We ran r²SCAN+SOC on KLiAgF6 (C2) and found that its orbital moment μL of Ag for spins parallel to [1 0 −0.64] is 0.004 μB and its m_orb(Ag) for M ∥ b is 0.067 μB. We ran r²SCAN+rVV10 on K2VTe3 (P-1) and found that its shortest V–Te bond length is 2.49 angstrom and its shortest K–Te bond length is 3.46 angstrom. We ran r²SCAN+rVV10 on Ag2InSe3 (Cc) and found that its 46 component of the elastic stiffness tensor in Voigt notation is -3.2 GPa. We ran r²SCAN+rVV10 on C9H14BrN (P21) and found that its effective electron mass in the a direction is 1.1 mₑ and its conduction-band effective mass along b is 2.0 mₑ. We ran r2SCAN meta-GGA on ScNbAs2 (R3m) (remark: metallic, and in good metals electrons carry most of the heat) and found that its B/G is 1.63, its longitudinal sound velocity vL is 5.97 km/s, its transverse sound velocity is 3.47 km/s, its average speed of sound is 3.85 km/s, its θD is 429 K and its minimum lattice thermal conductivity κ_min is 1.0 W/(m·K). When Zr4N5 (C2/m) is calculated with r2SCAN meta-GGA, the bare Drude plasma energy is 2.76 eV, the lowest bare plasma energy over all polarisations is 1.75 eV, the lowest plasmon energy is 14.90 eV, the solar energy absorption of an opaque layer is 65 %, the fraction of daylight transmitted by a 10-nm-thick film is 83 % and the hyperbolic bandwidth is 0.33 eV. When LaNb6Sn6 (P6/mmm) is calculated with r2SCAN meta-GGA (remark: metallic, and in good metals electrons carry most of the heat), the B/G is 1.55, the longitudinal sound velocity vL is 5.31 km/s, the transverse sound velocity is 3.13 km/s, the average speed of sound is 3.47 km/s, the θD is 370 K and the minimum lattice thermal conductivity κ_min is 0.83 W/(m·K). When Sr2RuTaO6 (Fm-3m) is calculated with r2SCAN meta-GGA, the real part of the dielectric function at 633 nm is 5.2 and the optical dielectric constant (imaginary part, 633 nm) is 0.06. We ran r2SCAN meta-GGA on YAuZn4 (P-6m2) and found that its reflectance at a wavelength of 450 nm is 53 %, its reflectance at a wavelength of 550 nm is 50 %, its reflectance at a wavelength of 633 nm is 56 % and its reflectance at a wavelength of 650 nm is 56 %. We ran r²SCAN+rVV10 on Sc6SnTe5 (C2/m) and found that its plasma frequency is 3.73 eV, its square root of the mean-square Fermi velocity is 4.73 ×10⁵ m/s, its ρ0λ product is 17.7 ×10⁻¹⁶ Ω m², its lowest Drude plasma frequency is 3.46 eV, its maximum plasma frequency is 3.87 eV and its ρ × λ (best axis) is 16.6 ×10⁻¹⁶ Ω m². We ran r²SCAN+rVV10 on FrEuI3 (Cmcm) and found that its μ_Eu is 6.93 μB. When Rb2AmP4O12 (I-4) is calculated with r2SCAN meta-GGA, the magnetic moment per atom is 0.37 μB per atom. When Ag2MgFeF7 weberite is calculated with r²SCAN+U, the DOS effective mass md* of the conduction band is 21 mₑ, the electron effective density of states (Nc) at room temperature is 2.4e+21 per cm³, the gap to the next-higher conduction band in the same spin channel is 0.04 eV, the hole effective mass is 22 mₑ, the density-of-states mass md* for holes is 20 mₑ and the hole effective density of states (Nv) at room temperature is 2.3e+21 per cm³. We ran r2SCAN meta-GGA on Sc3Se (Pnma) and found that its shortest Sc–Se bond length is 2.71 angstrom. We ran r2SCAN meta-GGA on HfTiMoCo (F-43m) and found that its largest spin magnetic moment in an atom-centered sphere is 0.82 μB. When Sr7Mn7O20 (P2/m) is calculated with r²SCAN+U, the mh* (∥ b) is 0.94 mₑ, the hole effective mass at 17 degrees from the direction perpendicular to the bc plane is 1.6 mₑ and the hole effective mass at 17° from the c axis is 25 mₑ. We ran r2SCAN meta-GGA on BaCu2GaGe (P4/nmm) and found that its 11 component of the elastic stiffness tensor in Voigt notation is 122 GPa, its 12 component of the elastic stiffness tensor in Voigt notation is 30.1 GPa, its 13 component of the elastic stiffness tensor in Voigt notation is 51.3 GPa, its 33 component of the elastic stiffness tensor in Voigt notation is 69.9 GPa, its 44 component of the elastic stiffness tensor in Voigt notation is 39.8 GPa and its 66 component of the elastic stiffness tensor in Voigt notation is 19.1 GPa. When Cr5Mn (Cmmm) is calculated with r2SCAN meta-GGA, the bulk modulus B is 77 GPa. We ran r²SCAN+rVV10 shifted to the HSE06 gap on KBSe3 (Cc) and found that its long-wavelength refractive index is 2.26, its high-frequency dielectric constant ε∞ is 5.09, its refractive index at 589 nm is 2.40, its long-wavelength birefringence is 0.376, its birefringence at 589 nm is 0.491 and its direct-transition absorption onset at α = 1 × 10⁴ cm⁻¹ is 2.55 eV. When tungsten(IV) selenide (C2/m) is calculated with r²SCAN+rVV10, the volume-normalised absorption cross-section of a small spherical particle in water over 400–700 nm is 6.8 μm²/μm³ and the volume-normalised absorption cross-section of a small spherical particle in water over 700–1350 nm is 4.8 μm²/μm³. When La2ThRe2N6 (I4/mmm) is calculated with r2SCAN meta-GGA, the interband part of Im ε(ω) at a photon energy of 3 eV is 8.7 and the interband part of Im ε(ω) at a photon energy of 5 eV is 7.7. We ran r2SCAN meta-GGA on Mg4Pd3 (R-3) and found that its Pd 4d orbital occupancy per atom is 9.7 and its centroid of the occupied Pd 4d PDOS (EF = 0) is -3.16 eV. When CaPd2Zn2 (I4/mmm) is calculated with r2SCAN meta-GGA, the Pd 4d orbital occupancy per atom is 9.6, the centroid of the occupied Pd 4d PDOS (EF = 0) is -3.10 eV, the Zn 3d orbital occupancy per atom is 10 and the centroid of the occupied Zn 3d PDOS (EF = 0) is -7.31 eV. When Hf2MoGa (P4/mmm) is calculated with r2SCAN meta-GGA, the mean Bader effective charge QB of Hf is 1.14 e, the mean Bader effective charge QB of Mo is -1.15 e and the mean Bader effective charge QB of Ga is -1.13 e. When Eu-151 Moessbauer spectrometry of SrEuBr2F2 (P4mm) is calculated with r²SCAN+rVV10, the europium isomer shift referenced to EuF3 is -14.5 mm/s, the europium nuclear quadrupole coupling e²Qq is 6.25 mm/s, the principal EFG component Vzz at the Eu site is 4.97 ×10²¹ V/m² and the EFG asymmetry (Eu) is 0.00. When Cm5Tc2O12 (C2/m) is calculated with r2SCAN meta-GGA, the principal EFG component Vzz at the Tc site is 9.78 ×10²¹ V/m², the EFG asymmetry (Tc) is 0.71, the magnitude of the Tc quadrupole coupling constant is 30.5 MHz and the highest-frequency Tc NQR line is 4.87 MHz. When CuRuF6 (P-1) is calculated with r2SCAN meta-GGA, the elastic shear modulus is 24.6 GPa, the modulus of elasticity in tension is 59.2 GPa, the negative ratio of transverse to axial strain is 0.20, the mass density is 4.67 g/cm³, the bulk modulus (K) is 28.7 GPa and the AU is 2.9. We ran r2SCAN meta-GGA on La2Ag4ZnGa3 (P-4m2) and found that its interband part of Im ε(ω) at a photon energy of 3 eV is 7.7 and its interband part of Im ε(ω) at a photon energy of 5 eV is 6.5. When MnAlO3 (P-1) is calculated with r²SCAN+U shifted to the HSE06 gap, the long-wavelength refractive index is 2.03, the high-frequency dielectric constant ε∞ is 4.11, the refractive index at 589 nm is 2.09, the long-wavelength birefringence is 0.292, the birefringence at 589 nm is 0.335 and the Abbe's number is 21. We ran r2SCAN meta-GGA on Ti2CoGa2 (I41/amd) and found that its formation enthalpy is -0.46 eV per atom. We ran r2SCAN meta-GGA on Zr4Co3Rh (Pm) and found that its bulk modulus B is 132 GPa. When CsS3 (P-1) is calculated with r²SCAN+SOC, the band gap Eg including spin-orbit coupling (r2SCAN) is 1.70 eV.